First-principles data

Calculations on Mn3Nb2Ti [P4/mmm, tetragonal] (+0.5% [100] uniaxial strain) with GGA-PBEsol yield an electronic DOS in a window of about ±0.2 eV centered on the Fermi energy of 0.722 states/eV per atom, a spin polarization near the Fermi level of -11.99 %, a max. atomic spin moment m_s of 0.154 μB, a strain energy of 0.368 meV per atom and an axial stress under uniaxial loading (tensile positive) of 1.766 GPa.
Calculations on Fe3Ge [Pm-3m] (-1.6% biaxial strain in the (001) plane) with HSE06 yield a net spin moment of 2.14 Bohr magnetons per atom. When unstrained Fe3Ge (cubic, Pm-3m) is measured, the saturation moment per atom is 1.65 μB.
With GGA-PBEsol, we obtain for CuAu-ordered AlGaN2 (at 12 GPa) (remark: doubtful: two programs disagree under PBEsol) a c-axis phonon thermal conductivity κ_ph at T = 300 K of 148.9 W/mK.
Calculations on Li2B2ZrO6 [R-3m, rhombohedral] with HSE06 yield a calculated band-gap energy of 4.79 eV.
With HSE06, we obtain for Cu2Ta3 [I4/mmm, tetragonal] (lattice fixed to that of V3Cu2) an electronic DOS in a window of about ±0.2 eV centered on the Fermi energy of 0.392 states/eV per atom.
With HISS, we obtain for MnCoNiMg [F-43m] a calculated band-gap energy of 0.00 eV.
Calculations on RhTeS2 [C2/m, monoclinic] with N12 yield a formation energy of -0.22 eV atom⁻¹.
With HSE06, we obtain for PtHfGe [P-62m, hexagonal] a calculated band-gap energy of 0.00 eV.
With WC, we obtain for AlKSbH [R3m, rhombohedral] a calculated band-gap energy of 1.74 eV.
With r²SCAN, we obtain for strontium hexafluoroplumbate [R-3, rhombohedral] a formation energy of -2.91 eV atom⁻¹.
With MS0, we obtain for AlCu2Sr [R-3m, rhombohedral] an electronic DOS in a window of about ±0.2 eV centered on the Fermi energy of 0.456 states/eV per atom and a mean Fermi velocity ⟨v_F⟩ of 6.808 10⁵ m/s.
Calculations on In3MgBa2 [Cm, monoclinic] (at 1.5 GPa) with r²SCAN yield a V/N of 31.6 Å³/atom.